Calculated properties

α-cristobalite SiO₂(101) surface with 2.4 OSi(CH3)3 and 2.4 OH groups per nm², C atom (in C2H4O2; bonded to 3 H and C) of reacted acetic acid (turned into C3H7O2 (with CH3 from the slab, on Si)), coverage 0.61 × 10¹⁴ cm⁻² / r²SCAN ΔSCF on r²SCAN+rVV10 geometries (remark: not checked against measurements; one of several forms of this termination; other products may be lower) / C 1s core-level shift (CLS) from the line of C with bonds to 3 H and to C in gas-phase AcOH: -1.71 eV / C 1s chemical shift in the initial-state approximation, referenced to carbon bonded to 3 H and one C in the free AcOH molecule: -0.62 eV / C 1s final-state shift vs. C with 3 H and one C as nearest neighbors in AcOH vapor: -1.09 eV
β-Si₃N₄(0001) (NH₂: 6.0 nm⁻², NH: 6.0 nm⁻²), etch step (*N)HfF3 + HF(g) → *NH + HfF4(g) (HF breaking the last Hf-N back bond; once the site has reacted with 2 HF; Hf in place of the reacting Si atom; the site also has a dative bond to *NH2), periodic slab with a lateral area of 1.50 nm² / r²SCAN+rVV10 / vacuum-aligned HOMO level of the starting slab: -5.11 eV / LUMO level of the slab before the etch step (E_vac = 0): -0.99 eV / highest occupied eigenvalue of the reacted slab, referenced to the vacuum level, with no gas-phase products present: -4.28 eV / slab LUMO energy vs. vacuum after reaction, with any gas-phase product removed: -0.55 eV